Calculated properties

compound  space group  functional  4p orbital population per Br atom (occupied states)  centroid of the occupied Br 4p PDOS (E_VBM = 0) [eV]
C7H6BrN5  P-1  r2SCAN+rVV10  5.0  -2.31